MgSn4ZnO6 in Cm, isolated sheet, 1L / HSE06+D3 / CBM effective mass: 0.87 m_0
ZrHf2S6 in P-31m / r2SCAN+D3(BJ) / CBM effective mass: 0.64 m_0
AsSe2 in C2/m, isolated sheet, 2 layers thick / r2SCAN+rVV10 / CBM effective mass: 0.23 m_0
Rb2MgZn2Se4 in C2/m / r2SCAN meta-GGA / CBM effective mass: 0.22 m_0
LiAgPbMnCl6 in R3 / r2SCAN+rVV10 / CBM effective mass: 1.66 m_0
TeSe2 in C2/m, isolated sheet, 2 layers thick / rVV10 / CBM effective mass: 0.24 m_0
LiAgHgSiSe4 in Pc / WC / CBM effective mass: 0.14 m_0
Au4InSb3O8 in R-3m / DFT (PBEsol) / CBM effective mass: 0.44 m_0
Cs3Ag3P2 in R-3m / r2SCAN meta-GGA (remark: doubtful) / CBM effective mass: 0.34 m_0
Sr2SnTe3 in C2/c / SOGGA / CBM effective mass: 0.19 m_0
Ag4SiGeS6 in P21 / r2SCAN meta-GGA / CBM effective mass: 0.25 m_0
MgCdSn2O6 in R3 / vdW-DF3-opt2 / CBM effective mass: 0.22 m_0
ZnReF6 in R-3 / GAM / CBM effective mass: 3.29 m_0
K2Au4AsPSe8 in P222 / PBEsol+D3 (remark: doubtful) / CBM effective mass: 0.58 m_0
RbBaHgBi in F-43m / MS-PBEl / CBM effective mass: 0.18 m_0
Hf2ZrS2Se4 in C2/m / HSE06+D3 (remark: doubtful) / CBM effective mass: 0.52 m_0